formula & symmetry & system & functional & remark & result \\
\hline
hydroxylated α-Al2O3(0001), with 15.3 bridging OH per nm² & - & band of the Si-O stretch of O bonded to two Al and Si (one mode per cell) at the reacting site before the step O-H* + O-SiMe2(NMe2)* → (O)2SiMe2* + HNMe2 (earlier: SiMe2(NMe2)2 binds at O-H and loses NMe2 as HNMe2), 1.4 nm² cell & r2SCAN+rVV10 & not checked against measurements & surface-normal component of the infrared intensity per cell 180 km/mol \\
gas-phase oxygen transfer Cu(hfac) + N2O → CuO(hfac) + N2 & - & hfac: hexafluoroacetylacetonate & ωB97M-V//ωB97X-D3(BJ) & this method missed its lab check on activation energies; DFT didn't confirm the whole path; a far lower saddle may exist & enthalpy of the activated complex at 298 K relative to the separated-reactant asymptote (triplet route, elementary step 2 of 2) 105.5 kJ/mol \\
Si-Si bond cleavage in Si(NH$_2$)$_3$-SiH$_3$ by OH⁻ in aqueous solution (Si-rich SiN_x cluster model) & - & 3 additional explicit water molecules, 1 M etchant, associative mechanism & r2SCAN-D4/SMD//B3LYP-D4 & this method missed its lab check & Gibbs energy of activation at 25 °C taken as the largest increase from the reactants or any preceding minimum 55.0 kJ/mol; lg(k/s⁻¹) per bond from Eyring theory at 25 °C and c(etchant) = 1 mol/L 3.2 \\
N3≡Si• + NH$_2$ near the polar-face Si$_3$N$_4$/Al$_{0.25}$Ga$_{0.75}$N interface & - & 1.0 Å deep in a-Si$_3$N$_4$ on N-face Al$_{0.25}$Ga$_{0.75}$N (000-1), interface 2 & HSE06 & one site in one model; shallow levels aren't counted; a lower structure may be missing & stable charge state across the Al$_{0.25}$Ga$_{0.75}$N band gap 0.00 e \\
Ti(CH$_3$)$_2$* on TiSi$_2$(131) (C54 phase, Si/Ti termination, cell with a < b < c) & - & - & rev-vdW-DF2 & this method missed its lab check & formation energy relative to Ti(s), CH$_4$(g) and H$_2$(g) -0.79 eV \\
H abstraction from CH$_3$CH$_2$OH* forming CH$_3$CH$_2$O* and H* on Ru(0001) functionalized with 2.5 acac per nm² & - & 1.59 nm² cell, acac: acetylacetonate & r2SCAN+rVV10//rev-vdW-DF2 & the same calculation in rev-vdW-DF2 missed its lab check on clean surfaces' barriers; the barrier may be too high, as the path starts above the reactants' lowest state & E$_a$ from the adsorbed reactant 1.00 eV \\
Cu & Fm-3m & step along [010] on the (100) surface, unreconstructed, one layer high & r2SCAN+rVV10 on rescaled PBEsol geometries & not checked against measurements; not resolved from the numerical error & prefactor A of the repulsive energy per unit length A/w² between steps a distance w apart 71 meV Å \\
amorphous In-Zn mixed oxide with a molar In-to-Zn ratio of 1:1 & - & In atom (bonded to 6 O; 2.00 Å from the defect) at an O vacancy (charge +2; the missing O was bonded to 3 In and 1 Zn; nearest metals In at 2.0 Å, Zn at 2.2 Å, In at 2.4 Å, In at 2.5 Å and In at 3.5 Å) & LAK on r2SCAN geometries & such values missed their lab check, which had only other elements; a learned potential made the glass & quadrupole coupling constant C_Q of ¹¹⁵In 129 MHz \\
Cu$_2$O & Pn-3m & H-vacancy pair (H$_\text{i}$–V$_\text{O}$), charge -1, C2v symmetry, local vibrational mode: the 2nd highest of 2 & RPBE at r2SCAN's lattice & - & harmonic wavenumber for a supercell of 72 lattice sites with single-k-point sampling 1038 cm^-1 \\
Sb-for-Si substitution at the bilayer-graphene/Pnma NiSi(010) coincidence interface & - & substituting for Si 1.6 Å from the interface plane, one solute atom per 1.13 nm², matched at 4:21 surface cells, rotated by 12.6°, graphene strained by 2.4% and 1% & r2SCAN+rVV10 & not checked against measurements; an idealized interface, with no sites tried inside the graphene & E$_{seg}$ relative to a substitutional site in bulk NiSi (negative if bound) -1.88 eV \\
gas-phase ligand exchange Ti(N(CH3)2)3Cp + AlH3 → TiH(N(CH3)2)3 + AlH2Cp & - & - & ωB97M-V//ωB97X-D3(BJ) & - & Eckart κ(T) for the highest transition state at T = 100 °C 1; Eckart κ(T) for the highest transition state at T = 200 °C 1; Eckart κ(T) for the highest transition state at T = 300 °C 1; Eckart κ(T) for the highest transition state at T = 400 °C 1 \\
periclase (MgO) & - & N-Ga pair (N$_\text{O}$–Ga$_\text{Mg}$), charge -1, spin 1/2, about C4v symmetry, nucleus: Mg with 6 O at 1.97 to 2.12 Å, 4.46 Å from the atom with the most spin & DD-PBE0 on HSE06 geometries & this charge is never the stable one; the isotropic part lacks core polarization & A$_{iso}$(²⁵Mg) -8.90 MHz; axial component b of the ²⁵Mg hyperfine tensor (A$_∥$ = A$_{iso}$ + 2b) -0.44 MHz \\